Computed values

According to r²SCAN+rVV10, Sr(NO$_3$)$_2$(100) (#14) has a surface energy per unit area of 0.29 J/m^2.
At the r²SCAN level, FeGa$_4$(110) (#229) shows a surface energy per unit area of 1.13 J/m^2.